Calculated properties

crystal  symmetry  case  method  remark  result
monoclinic ZrO2  #14  hydrogen interstitial next to a tantalum substitutional on zirconium, minimum-energy configuration at every charge state  DFT (r2SCAN)  the pair may not be bound; not checked against measurements  relaxation volume of the defect with charge +2, electron chemical potential at the VBM -5.1 Å³; relaxation volume in charge state +2 with the Fermi level at the conduction band minimum -4.9 Å³; gradient of formation energy against tensile biaxial strain, (001) plane, charge +2, p-type limit (EF at VBM) 63 meV/%; slope of defect formation energy vs. tensile strain, uniaxial stress along [100], charge +2, Fermi level at the valence band edge 87 meV/%
4H-SiC  -  nitrogen substitutional on carbon next to a magnesium substitutional on silicon, minimum-energy configuration at every charge state  hybrid DFT (HSE06)  not checked against measurements  relaxation volume ΔV_rel of the 0 charge state 4.3 Å³; biaxial strain coefficient of the formation energy, (001) plane, tensile strain positive, charge state q = 0 -119 meV/%; dE_f/dε for uniaxial stress ∥ [100] (ε > 0 in tension, q = 0, min. over orientations) -80 meV/%; strain sensitivity of the defect formation energy under [100] uniaxial tensile stress, signed maximum over orientations (q = 0) -1 meV/%
ZB GaAs  -  tantalum interstitial, minimum-energy configuration at every charge state  hybrid DFT (HSE06)  -  relaxation volume of the defect with charge +2, electron chemical potential at the VBM 16.6 Å³; relaxation volume in charge state +2 with the Fermi level at the conduction band minimum 54.1 Å³; gradient of formation energy against tensile biaxial strain, (001) plane, charge +2, p-type limit (EF at VBM) -86 meV/%; slope of defect formation energy vs. tensile strain, uniaxial stress along [110], charge +2, Fermi level at the valence band edge -42 meV/%
cubic GaP  -  gallium vacancy next to a cadmium substitutional on gallium, minimum-energy configuration at every charge state  DFT (r2SCAN)  the pair may not be bound; not checked against measurements  relaxation volume of the defect with charge -4, electron chemical potential at the VBM -1.7 Å³; relaxation volume in charge state -4 with the Fermi level at the conduction band minimum 10.6 Å³; (dE_f/dε_∥)_min over orientations, (001) biaxial strain, tension positive, q = -4, EF = E_VBM 4 meV/%; maximum dE_f/dε over defect orientations for biaxial tensile strain in the (001) plane, q = -4, EF at the VBM 25 meV/%; lowest slope of formation energy vs. tensile strain among defect orientations, uniaxial stress along [110], charge -4, Fermi level at the valence band maximum 0 meV/%; maximum strain derivative of the defect formation energy over orientations, uniaxial tension along [110], charge state -4, Fermi level at the VBM 16 meV/%
cubic Sc2O3  Ia-3  Mg on Sc's site next to interstitial H, in its lowest form at each charge  hybrid DFT (HSE06)  the pair may not be bound; not checked against measurements  relaxation volume of the defect with charge -2, electron chemical potential at the VBM 3.4 Å³; relaxation volume in charge state -2 with the Fermi level at the conduction band minimum 0.8 Å³; (dE_f/dε_∥)_min over orientations, (001) biaxial strain, tension positive, q = -2, EF = E_VBM -50 meV/%; maximum dE_f/dε over defect orientations for biaxial tensile strain in the (001) plane, q = -2, EF at the VBM -37 meV/%; lowest slope of formation energy vs. tensile strain among defect orientations, uniaxial stress along [110], charge -2, Fermi level at the valence band maximum -30 meV/%; maximum strain derivative of the defect formation energy over orientations, uniaxial tension along [110], charge state -2, Fermi level at the VBM 3 meV/%
monoclinic Ga2O3  -  zinc substitutional on gallium next to a germanium substitutional on gallium, minimum-energy configuration at every charge state  hybrid DFT (HSE06)  not checked against measurements  relaxation volume of the defect with charge +1, electron chemical potential at the VBM 3.2 Å³; relaxation volume in charge state +1 with the Fermi level at the conduction band minimum 10.6 Å³
wurtzite AlN  #186  scandium substitutional on aluminum next to a sulfur substitutional on nitrogen, minimum-energy configuration at every charge state  hybrid DFT (HSE06)  not checked against measurements  relaxation volume of the defect with charge +1, electron chemical potential at the VBM 18.6 Å³; relaxation volume in charge state +1 with the Fermi level at the conduction band minimum 25.6 Å³; gradient of formation energy against tensile biaxial strain, (001) plane, charge +1, p-type limit (EF at VBM) -366 meV/%; slope of defect formation energy vs. tensile strain, uniaxial stress along [100], charge +1, Fermi level at the valence band edge -130 meV/%
HfZrO4  #7  scandium substitutional on hafnium next to a carbon substitutional on oxygen, atomically ordered alloy, global-minimum geometry for each charge state q  DFT (r2SCAN)  the spin is unsure; not checked against measurements  relaxation volume of the defect with charge +1, electron chemical potential at the VBM 3.6 Å³; relaxation volume in charge state +1 with the Fermi level at the conduction band minimum 5.7 Å³; gradient of formation energy against tensile biaxial strain, (001) plane, charge +1, p-type limit (EF at VBM) -57 meV/%; slope of defect formation energy vs. tensile strain, uniaxial stress along [100], charge +1, Fermi level at the valence band edge 21 meV/%
rutile GeO2  P42/mnm  Os on Ge's site, in its lowest form at each charge  DFT (r2SCAN)  the spin is unsure; not checked against measurements  relaxation volume of the defect with charge +1, electron chemical potential at the VBM 5.5 Å³; relaxation volume in charge state +1 with the Fermi level at the conduction band minimum 13.7 Å³
zincite (ZnO)  -  gallium substitutional on zinc next to a silver substitutional on zinc, minimum-energy configuration at every charge state  DFT (r2SCAN)  not checked against measurements  relaxation volume ΔV_rel of the 0 charge state 7.0 Å³; biaxial strain coefficient of the formation energy, (001) plane, tensile strain positive, charge state q = 0 -68 meV/%; dE_f/dε for uniaxial stress ∥ [100] (ε > 0 in tension, q = 0, min. over orientations) -24 meV/%; strain sensitivity of the defect formation energy under [100] uniaxial tensile stress, signed maximum over orientations (q = 0) -14 meV/%
Ta4N5  I4/m  B trapped at a vacancy of N, the lowest of the inequivalent N sites, B next to 5 Ta  DFT (r2SCAN)  rough, from a coarse k-mesh  relaxation volume ΔV_rel 4.6 Å³
ferroelectric orthorhombic HfO2  -  hydrogen interstitial next to a titanium substitutional on hafnium, minimum-energy configuration at every charge state  hybrid DFT (HSE06)  not checked against measurements  relaxation volume of the defect with charge -2, electron chemical potential at the VBM 3.1 Å³; relaxation volume in charge state -2 with the Fermi level at the conduction band minimum 0.2 Å³
diamond cubic Si  Fd-3m  N on Si's site next to Se on Si's site, in its lowest form at each charge  DD-r2SCAN  -  relaxation volume ΔV_rel of the 0 charge state -17.8 Å³; biaxial strain coefficient of the formation energy, (001) plane, tensile strain positive, charge state q = 0 139 meV/%; dE_f/dε for uniaxial stress ∥ [110] (ε > 0 in tension, q = 0, min. over orientations) -1 meV/%; strain sensitivity of the defect formation energy under [110] uniaxial tensile stress, signed maximum over orientations (q = 0) 132 meV/%
c-BN  -  silver interstitial, most stable configuration on the diffusion path  hybrid DFT (HSE06)  not checked against measurements  relaxation volume ΔV_rel of the 0 charge state 23.9 Å³
Pd  Fm-3m  interstitial He, another low site, He next to 4 Pd, 1.61 Å from the nearest ideal Pd site  DFT (r2SCAN)  run without spin, though r2SCAN would give the crystal moments; rough, from a coarse k-mesh  relaxation volume ΔV_rel 10.4 Å³
zinc-blende AlAs  F-43m  Be on Al's site next to a vacancy of As, in its lowest form at each charge  DD-r2SCAN  not checked against measurements  relaxation volume ΔV_rel of the 0 charge state -21.2 Å³; biaxial strain coefficient of the formation energy, (001) plane, tensile strain positive, charge state q = 0 108 meV/%; dE_f/dε for uniaxial stress ∥ [110] (ε > 0 in tension, q = 0, min. over orientations) 19 meV/%; strain sensitivity of the defect formation energy under [110] uniaxial tensile stress, signed maximum over orientations (q = 0) 87 meV/%
rhombohedral LaAlO3  -  hydrogen interstitial next to a strontium substitutional on lanthanum, minimum-energy configuration at every charge state  hybrid DFT (HSE06)  rough, as the host's stress is far from linear; depends on the cell's size; not checked against measurements  relaxation volume ΔV_rel of the 0 charge state 3.1 Å³; biaxial strain coefficient of the formation energy, (001) plane, tensile strain positive, charge state q = 0 111 meV/%; dE_f/dε for uniaxial stress ∥ [100] (ε > 0 in tension, q = 0, min. over orientations) -2 meV/%; strain sensitivity of the defect formation energy under [100] uniaxial tensile stress, signed maximum over orientations (q = 0) 46 meV/%
trigonal Ni2Al3  #164  bound Br–vacancy pair, with the vacancy on the Ni site,, Br in 7-fold Al coordination  DFT (r2SCAN)  rough, from a coarse k-mesh  relaxation volume ΔV_rel 18.0 Å³
cubic InP  #216  molybdenum substitutional on indium, minimum-energy configuration at every charge state  DD-r2SCAN  the spin is unsure  relaxation volume ΔV_rel of the 0 charge state -9.8 Å³; biaxial strain coefficient of the formation energy, (001) plane, tensile strain positive, charge state q = 0 40 meV/%; strain derivative of the defect formation energy under uniaxial tension along [110], charge state 0 20 meV/%
diamond-cubic Ge  #227  substitutional antimony dopant next to a substitutional aluminum dopant, minimum-energy configuration at every charge state  DD-r2SCAN  -  relaxation volume ΔV_rel of the 0 charge state 13.6 Å³; biaxial strain coefficient of the formation energy, (001) plane, tensile strain positive, charge state q = 0 -82 meV/%; dE_f/dε for uniaxial stress ∥ [110] (ε > 0 in tension, q = 0, min. over orientations) -42 meV/%; strain sensitivity of the defect formation energy under [110] uniaxial tensile stress, signed maximum over orientations (q = 0) -38 meV/%
tetragonal RuO2  #136  bound S–vacancy pair, with the vacancy on the O site,, S with 3 Ru and 1 O neighbors  DFT (r2SCAN)  run without spin, though r2SCAN would give the crystal moments; rough, from a coarse k-mesh  relaxation volume ΔV_rel 9.6 Å³